Ga₅AlN₆ in R3, rhombohedral | r²SCAN | lowest optical phonon at the zone centre (negative if imaginary) 150.1 cm⁻¹ | mean electronic relative permittivity 5.180 | long-wavelength refractive index (mean over directions) 2.276 | birefringence (extraordinary less ordinary index) 0.035